In2AlAs3 (P63mc), neutral In interstitial, 36-atom cell, from the pure elements; rev-vdW-DF2 (remark: doubtful: it includes the strain energy of another functional's geometry); ΔEf 2.5 eV
Ti2MoSi2 (P4/mbm), V(Mo)^× center, 40 atoms per supercell, pure elements as reference; HSE06 (remark: doubtful: it includes the strain energy of another functional's geometry); ΔEf 3.2 eV
YNbSn (P4/nmm), neutral Sn vacancy, 24-atom cell, from the pure elements; r²SCAN; ΔEf 3.8 eV
ScPd14Au (P4/mmm), V(Pd)^× center (site 2 of 5), 32 atoms per supercell, pure elements as reference; SevenNet-0 (machine-learned potential); ΔEf 0.8 eV
CaZrIr2 (P4/mmm), V(Ca)^× center, 32 atoms per supercell, pure elements as reference; r²SCAN; ΔEf 3.1 eV
MgCd5ZnTe7 (R3m), V(Te)^× center (site 6 of 7), 42 atoms per supercell, pure elements as reference; PBEsol; ΔEf 2.5 eV
SrCaZnPAs (Cmc21), V(P)^× center, 30 atoms per supercell, pure elements as reference; r²SCAN; ΔEf 3.7 eV
TaRuGe (P-6m2), V(Ge)^× center, 36 atoms per supercell, pure elements as reference; PBEsol; ΔEf 3.1 eV
PbSnO3 (C2/c), V(O)^× center (site 2 of 3), 40 atoms per supercell, pure elements as reference; GAM (remark: doubtful: it includes the strain energy of another functional's geometry); ΔEf 3.1 eV
ordered Mg2Sn0.5Si0.5O4 (C2/m), Sn(Mg)^× center (4-fold site), 28 atoms per supercell, pure elements as reference; r²SCAN; ΔEf 4.8 eV
SrRhGe2Si (I4mm), V(Ge)^× center, 25 atoms per supercell, pure elements as reference; r2SCAN+D3(BJ) (remark: doubtful: it includes the strain energy of another functional's geometry); ΔEf 1.9 eV
TiTaC (P3m1), Ti(Ta)^× center, 27 atoms per supercell, pure elements as reference; PET-MAD-S 1.6 (machine-learned potential); ΔEf -0.1 eV